Simulation summary

Compound & Space group & Case & Functional & Remark & Result \\
\hline
β-silicon nitride & P6_3/m & H in an interstitial position complexed with O in an interstitial position, charge 0, spin 1/2, about C1 symmetry, nucleus: N with 3 Si at 1.74 Å, 2.53 Å from the atom with the most spin & PBEsol on HSE06 geometries & this charge is never the stable one & isotropic ¹⁴N hfcc 2.10 MHz; dipolar hyperfine coupling T of ¹⁴N (A∥ = A_iso + 2T) 3.93 MHz; quadrupolar coupling constant CQ for nitrogen-14 -2.06 MHz; Voronoi spin population of the atom 0.071 electrons \\
GaN (gallium nitride) & - & Al-on-Ga substitution complexed with a Ga vacancy, charge -2, spin 1/2, about C1 symmetry, nucleus: N with 3 Ga at 1.92 to 1.93 Å, with the most spin & hybrid DFT (HSE06) & - & isotropic ¹⁴N hfcc 38.1 MHz; dipolar hyperfine coupling T of ¹⁴N (A∥ = A_iso + 2T) 38.8 MHz; quadrupolar coupling constant CQ for nitrogen-14 4.13 MHz; electric field gradient asymmetry parameter 0.03; Voronoi spin population of the atom 0.852 electrons; Ns↑ − Ns↓ in the atom's PAW sphere 0.024 electrons \\
Si2N2O (disilicon dinitride oxide) & Cmc2_1 & Ge-on-Si substitution, charge -1, spin 1/2, about C1 symmetry, nucleus: N with 2 Si at 1.69 to 1.70 Å and 1 Ge at 1.89 Å, 1.89 Å from the atom with the most spin & DD-PBE0 on HSE06 geometries & this charge is never the stable one & isotropic ¹⁴N hfcc 24.8 MHz; dipolar hyperfine coupling T of ¹⁴N (A∥ = A_iso + 2T) 2.07 MHz; quadrupolar coupling constant CQ for nitrogen-14 -2.40 MHz; Voronoi spin population of the atom 0.046 electrons \\
AlN (aluminum nitride) & - & C-on-N substitution, charge +1, spin 1, about C1 symmetry, nucleus: N with 4 Al at 1.87 to 1.90 Å, 3.05 Å from the atom with the most spin & PBEsol on HSE06 geometries & - & isotropic ¹⁴N hfcc 1.43 MHz; dipolar hyperfine coupling T of ¹⁴N (A∥ = A_iso + 2T) 1.81 MHz; quadrupolar coupling constant CQ for nitrogen-14 0.37 MHz; Voronoi spin population of the atom 0.068 electrons \\
BN (boron nitride) & F-43m & O-on-N substitution, charge 0, spin 1/2, about Td symmetry, nucleus: N with 4 B at 1.56 to 1.57 Å, 2.98 Å from the atom with the most spin, mean of 6 alike & hybrid DFT (HSE06) & this charge is never the stable one; may not be the lowest state of this charge; not fully relaxed; the cell is far too small for this state & isotropic ¹⁴N hfcc 14.6 MHz; dipolar hyperfine coupling T of ¹⁴N (A∥ = A_iso + 2T) -0.02 MHz; quadrupolar coupling constant CQ for nitrogen-14 -0.03 MHz; Voronoi spin population of the atom 0.004 electrons; Ns↑ − Ns↓ in the atom's PAW sphere 0.004 electrons \\